PET-OMat-S (machine-learned potential) predicts that the Sb_Cu defect (site 1 of 2) in enargite Cu3AsS4 (1 out of 12) has a substitution energy of 1.49 eV.
r2SCAN+D3(BJ) predicts that the V_Se^× defect (site 5 of 5) in Hf2TaSSe5 [P3m1] (relative to the pure elements, supercell of 36 atoms) has a formation energy of 4.07 eV.
r2SCAN meta-GGA gives a thin (0001)-oriented layer of Mn2Ga2Sn (~15 Å thick, indexed on the ordered crystal's axes, outermost Ga replaced by Cd) a calculated band gap of 0.00 eV.
TM gives the (10-11) Rh2AgSn4 surface [R-3m] (7.3 Å thick layer) a calculated band gap of 0.00 eV.